Crystal, Space group, System, Method, Remark, Result
At2Br, C2, "atomically thin sheet, 4 ML", r²SCAN+D3(BJ), -, hole mass (harmonic mean over directions) 1.157 m_e
BaHfSe3, Cmcm, -, DFT-PBEsol, doubtful: the gap is so narrow that the bands may be inverted, hole mass (harmonic mean over directions) 0.702 m_e
KNaLa2Sn4O12, I4/mmm, -, mBJ, doubtful, hole mass (harmonic mean over directions) 2.474 m_e
BaLaCuS3, P21/m, -, AM05, -, hole mass (harmonic mean over directions) 1.579 m_e
K2Cu2SiC3, I4mm, -, DFT-HSE06, -, hole mass (harmonic mean over directions) 1.056 m_e; energy of mixing from KCuC2 and KCuSi2 in the P4/mmm structure 163.7 meV/atom
MgPSe3, R-3, "atomically thin sheet, number of layers: 1", r²SCAN+rVV10, -, hole mass (harmonic mean over directions) 0.550 m_e
BaAl2Po4, I422, -, DFT-r2SCAN, -, hole mass (harmonic mean over directions) 0.263 m_e; shear modulus (Hill average) 13.46 GPa; Young's modulus (Hill average) 33.71 GPa; elastic constant C11 31.91 GPa; elastic constant C12 16.17 GPa; elastic constant C13 14.49 GPa
RbAlSe2, C2/c, -, DFT-PBEsol, -, hole mass (harmonic mean over directions) 1.087 m_e; shear modulus (Hill average) 7.77 GPa; Young's modulus (Hill average) 19.94 GPa; highest zone-centre vibration of the computed cell 435.2 cm⁻¹; median energy of the optical transitions 6.075 eV; Poisson's ratio (Hill average) 0.283
CdBe2SeS2, Cc, -, MS0, -, hole mass (harmonic mean over directions) 1.008 m_e
MgMoF6, C2/m, -, r²SCAN+D3(BJ), doubtful, hole mass (harmonic mean over directions) 6.492 m_e
CaOBr, C2/m, -, rVV10, -, hole mass (harmonic mean over directions) 1.083 m_e
InAlGaAs2Sb, P1, -, DFT-r2SCAN, -, hole mass (harmonic mean over directions) 0.129 m_e; shear modulus (Hill average) 35.50 GPa; Young's modulus (Hill average) 89.28 GPa; energy of mixing from InAl2As2Sb and InGa2As2Sb in the Cm structure 1.710 meV/atom; Poisson's ratio (Hill average) 0.258; Vickers hardness (empirical estimate) 5.360 GPa
Zn2AlIn3Si2N8, C2, -, DFT-PBEsol, doubtful: it relaxed to a cell whose proportions differ from the given one's by over 8%, hole mass (harmonic mean over directions) 0.584 m_e; energy of mixing from ZnAl2SiN4 and ZnIn2SiN4 in the I-42m structure 12.56 meV/atom
La3CuO6, P2/m, -, DFT (LDA), -, hole mass (harmonic mean over directions) 2.579 m_e
Pb3SSeTe, P21/m, -, WC, doubtful, hole mass (harmonic mean over directions) 0.343 m_e
H4NI phase III, -, -, rVV10, -, hole mass (harmonic mean over directions) 1.267 m_e
MgAlGaHfO6, R3, -, DFT-r2SCAN, doubtful, hole mass (harmonic mean over directions) 2.758 m_e
TiSnPtSe6, P312, -, r²SCAN+rVV10, -, hole mass (harmonic mean over directions) 0.590 m_e
W3Se4STe, Cm, -, rev-vdW-DF2, -, hole mass (harmonic mean over directions) 0.952 m_e; energy of mixing from W3Se5Te and W3S5Te in the Cm structure 0.241 meV/atom
BaZn2SiGeO7, P21/m, -, DFT-r2SCAN, doubtful, hole mass (harmonic mean over directions) 2.941 m_e
InAl2NP2, I-4m2, -, r²SCAN+SOC, -, hole mass (harmonic mean over directions) 0.285 m_e
Cu2CdGeS3Se, Cm, -, r²SCAN+rVV10, -, hole mass (harmonic mean over directions) 0.304 m_e
BaCuBiTe3, P21/m, -, WC, -, hole mass (harmonic mean over directions) 0.917 m_e
In2SnSiO6, P31m, -, HLE16, -, hole mass (harmonic mean over directions) 1.210 m_e; median energy of the optical transitions 8.086 eV
Na4C4P3N, Fmm2, -, DFT-PBEsol, doubtful, hole mass (harmonic mean over directions) 1.542 m_e
Mg2V2O7, C2/m, -, r²SCAN+D3(BJ), -, hole mass (harmonic mean over directions) 2.212 m_e
Cs3VO2S2, Imm2, -, PBEsol+U, -, hole mass (harmonic mean over directions) 3.810 m_e
GeBiSbTe4, C2/m, -, DFT (LDA), -, hole mass (harmonic mean over directions) 0.110 m_e
chalcopyrite CdSiAs2, -, -, DFT-HSE06, -, hole mass (harmonic mean over directions) 0.177 m_e
NaAuPbSe2, P2/c, -, DFT-r2SCAN, -, hole mass (harmonic mean over directions) 0.498 m_e
Pb2SnSeTe2, P3m1, -, MS0, doubtful, hole mass (harmonic mean over directions) 0.077 m_e
CsNa2H2F, Immm, -, DFT-r2SCAN, -, hole mass (harmonic mean over directions) 1.066 m_e